DFT results

- Sr4Zn4Bi3AsF4 (I4mm): r2SCAN+D3(BJ) (remark: doubtful: it includes the strain energy of another functional's geometry) energy of mixing from SrZnBiF and SrZnAsF in the P4/nmm structure 11.73 meV/atom